{"compound": "CoTaB₂", "space_group": "Pnma", "system": "r2SCAN structure, axes b < a < c", "method": "LAK + Boltzmann transport with a constant mean free path", "remark": "the same calculation in r2SCAN missed its lab check", "apparent charge-carrier density from the modulus of the mean Hall constant at 295 K [×10²² cm⁻³]": 0.963, "Hall-effect mobility at 295 K per nm of carrier mean free path [cm² V⁻¹ s⁻¹]": 2.10}